Simulation summary

Task: estimate the mBEEF result for Co2WSi2 [Fmmm].
Answer: D(E) averaged from about 0.4 eV below to about 0.4 eV above EF 0.619 states/eV per atom

Q: What does HSE06 give for ordered Mg0.5Cd0.25Zn0.25O [P-4m2] (-0.5% [001] uniaxial strain)?
A: The theoretical electronic band gap is 2.93 eV.

Task: estimate the r²SCAN result for Ga3LaRh [I4mm].
Answer: formation energy from the elements -0.77 eV/atom

Task: estimate the PBEsol result for Hf2PtV3 [R-3m] (-1.5% [0001] uniaxial strain).
Answer: D(E) averaged from about 0.2 eV below to about 0.2 eV above EF 0.830 states/eV per atom, strain energy 2.811 meV atom⁻¹ and uniaxial stress σ (positive in tension) -3.575 GPa

Task: estimate the SCAN+rVV10 result for magnesium monoxide [P4_2/mnm] (-0.5% [110] uniaxial strain).
Answer: strain energy 0.471 meV atom⁻¹ and uniaxial stress σ (positive in tension) -0.704 GPa

Q: What does PBEsol give for HfNbC2 [R3m]?
A: The bulk modulus K is 267 GPa.

Task: estimate the PBEsol+DMFT result for Ta2MoPt [Fm-3m].
Answer: theoretical electronic band gap 0.00 eV

Task: estimate the r²SCAN result for ordered BaSe0.75Te0.25 [I4/mmm] (under uniaxial strain of +1% in the [110] direction, other dimensions fixed).
Answer: lowest q = 0 optical phonon frequency ν_opt (minus sign if imaginary) 48.87 cm-1, average high-frequency dielectric constant 4.883 and polarization-averaged long-wavelength refractive index 2.210

Task: estimate the r²SCAN result for Lu6S12Te [R-3].
Answer: unit-cell edge length a 11.59 Å, unit-cell edge length c 11.10 Å, ρ 6.024 g/cm^3 and mean NN distance 2.590 Å

Q: What does PET-MAD-S 1.6 (machine-learned potential) give for AlCl6Cs2Li [Fm-3m] (P = 1 GPa)?
A: The mean atomic volume is 24.8 Å³ per atom.

Q: What does HSE06 give for As2La3S [P-3m1]?
A: The theoretical electronic band gap is 0.00 eV.

Q: What does HISS give for scandium orthotantalate [Cmmm]?
A: The lowest q = 0 optical phonon frequency ν_opt (minus sign if imaginary) is 66.61 cm-1.